DFT results

Within r2SCAN meta-GGA, ordered MgS0.8Se0.2 (C2/m) is found to have a density of 3.003 g/cm³, a mean distance to the nearest neighbour of 2.588 Å, a lattice constant a of 12.33 Å, a lattice constant b of 3.718 Å, a lattice constant c of 9.111 Å and a β of the conventional cell of 119.5 °.

Pt2SnHfSe8 (P2/m) (-1.2% uniaxial strain along [100]) was studied in r2SCAN+D3(BJ), where its volume equals 23.6 Å³ per atom.

InAu5Sb (P4/mmm) (on the lattice of Pd5InSb) was studied in r2SCAN meta-GGA, where its density of states within about 0.2 eV of the Fermi level equals 0.274 states/eV per atom.

Within vdW-DF3-opt2, BiIn2Pt4Ti4Sb (I-4) is found to have a volume of 20.1 Å³ per atom.

Within GGA-PBEsol, IrLiS2 (R-3m) is found to have a volume of 15.7 Å³ per atom.

Pd3Al2 (I4/mmm) was studied in GGA-PBEsol, where its density of states within about 0.2 eV of the Fermi level equals 0.320 states/eV per atom.

Within PET-OMAD-S (machine-learned potential), Zn2CuMgSe4 (I-42m) is found to have a volume of 22.6 Å³ per atom.

ordered Ag2AuTa0.5Nb0.5S4 (P-4m2) (-3% biaxial strain in the (001) plane, other dimensions held) was studied in r2SCAN meta-GGA, where its energy relative to the unstrained cell equals 10.76 meV/atom and its mean in-plane stress, positive in tension equals -2.280 GPa.

Pb3SrS4 (R-3m) was studied in GGA-PBEsol, where its formation energy equals -0.97 eV per atom.

CrYF6 (R-3) (-4.5% biaxial strain in the (0001) plane) was studied in HSE06 hybrid DFT, where its lattice constant a equals 5.502 Å, its density equals 3.376 g/cm³, its mean distance to the nearest neighbour equals 1.937 Å, its shortest distance from Y to its first shell of neighbours equals 2.170 Å and its longest distance from Y to its first shell of neighbours equals 2.170 Å.

Within r2SCAN meta-GGA, Ir2Zr2La (I4/mmm) (at 1 GPa) (remark: without LO-TO splitting) is found to have a highest zone-center phonon of 228 cm⁻¹.

SnLu4C2P (P-6m2) was studied in PET-OMat-S (machine-learned potential), where its lowest optical phonon at the zone centre (negative if imaginary) equals 43.71 cm⁻¹.

Within MN12-SX, SrPbSSe (R3m) (on the lattice of BaPbSSe) is found to have a theoretical band gap of 2.47 eV.

Within PBEsol+DMFT, Ni3Si (Pm-3m) is found to have a largest lasting moment of a d shell in the paramagnet of 0.074 μB, a largest instantaneous moment of a d shell of 1.002 μB and a mass enhancement of the quasiparticles of 1.480.

GaNaS2 (P-3m1) was studied in r2SCAN meta-GGA, where its electron effective mass equals 0.46 electron masses.

Within GGA-PBEsol, beta-CdAg2I4 (I-42m) is found to have a volume of 36.1 Å³ per atom.

Within GGA-PBEsol, TaLa3O7 (C2221) is found to have a formation energy of -3.42 eV per atom.

Within GGA-PBEsol, Al5Ag (Pmmm) is found to have a phonon-limited resistivity at 300 K of 5.6 μΩ cm.

Within GGA-PBEsol, rutile SnO2 (P42/mnm) (+1.2% uniaxial strain along [100]) is found to have a lowest optical phonon at the zone centre (negative if imaginary) of 107.0 cm⁻¹, a mean lattice thermal conductivity at 300 K of 36.36 W/(m K), a lattice thermal conductivity across the c axis at 300 K of 30.25 W/(m K), a lattice thermal conductivity along the c axis at 300 K of 48.58 W/(m K) and a mean lattice thermal conductivity at 300 K with a single isotope of each element of 38.26 W/(m K). When unstrained SnO2 (P42/mnm) is measured, the thermal conductivity is 30.4 W/(m K) (328 K). When unstrained SnO2 (rutile, P42/mnm) is measured, the thermal conductivity is 55 W/(m K) (in the basal plane). When unstrained SnO2 (tetragonal, P42/mnm) is measured, the thermal conductivity is 51.4 W/(m K) (single crystal, along c, 298 K, laser flash).

Within HSE06 hybrid DFT, CsHF (C2/m) (-0.75% uniaxial strain along [100]) is found to have a theoretical smallest direct gap of 7.345 eV.

Within PBEsol+D3, ordered In0.5Ga0.25Al0.25P (R3m) is found to have a formation energy of -0.31 eV per atom.

Within r2SCAN meta-GGA, AuHgPd2Sc2 (Amm2) (remark: without LO-TO splitting) is found to have a highest zone-center phonon of 241 cm⁻¹.

Zr3Pd2Zn (P4mm) was studied in MACE-MPA-0 (machine-learned potential), where its bulk modulus equals 124 GPa.

Within r2SCAN meta-GGA, Na2KAs (Fm-3m) is found to have a theoretical smallest direct gap of 1.253 eV.

InCu2LaO4 (P-3m1) (+3% biaxial strain in the (0001) plane) was studied in r2SCAN meta-GGA, where its lowest optical phonon at the zone centre (negative if imaginary) equals 28.28 cm⁻¹.

AlKSeTe (I212121) was studied in DD-r2SCANH, where its theoretical band gap equals 4.18 eV.

Within vdW-DF2, SrRu2Si2 (I4/mmm) is found to have a volume of 20.0 Å³ per atom.

SnHgAgCuS4 (I-4) (+2.25% biaxial strain in the (001) plane) was studied in GGA-PBEsol, where its lowest optical phonon at the zone centre (negative if imaginary) equals 34.02 cm⁻¹.

Ag5Sr (P6/mmm) was studied in HSE06 hybrid DFT, where its lowest optical phonon at the zone centre (negative if imaginary) equals 48.62 cm⁻¹.

Within HSE06 hybrid DFT, ordered CuGaTe1.5S0.5 (C2) is found to have a highest zone-centre vibration of the computed cell of 310.7 cm⁻¹ and an energy of mixing from CuGaS2 and CuGaTe2 in the I-42d structure of 29.38 meV/atom.

Within vdW-DF3-opt1, AlGaInPTe3 (Cm) is found to have a formation energy of -0.32 eV per atom.

SnPb2Ba3S6 (C2) was studied in GGA-PBEsol, where its static dielectric constant equals 62.2.